MoCl5 adsorbed on a full inhibitor layer of 1,2,4-triazole (bound by triazole → C2H3N3*; 2.7 per nm²), less one molecule per cell, on W (110), bare (A = 1.48 nm² per cell) was studied in r2SCAN+rVV10, where its shortest distance from the molecule's Mo to the surface's W equals 2.65 Å, its shortest distance from the molecule's Cl to the surface's W equals 2.44 Å, its height of the precursor's Mo above the undisturbed layer's top heavy atom equals 0.0 Å and its net Bader charge of the adsorbed molecule equals -1.73 e.